HgZn2Sn3P6 (P-4m2), Nb substituting for Sn (site 2 of 2), 1 in 6 by r²SCAN (remark: doubtful: the moment doesn't fit the electron count, so bands are partly filled on this k-mesh) → total magnetic moment per cell 0.778 μ_B, largest local magnetic moment (spin contribution) 0.587 μ_B
Hf1 O4 Zr1 (P21/c) by GGA-PBE → a 5.871 Å, unit-cell parameter b 4.890 Å, c lattice constant 5.870 Å, D_calc 7.130 g/cm3, nearest-neighbor distance averaged over all atoms 2.104 Å, β angle of the conventional unit cell 112.7 deg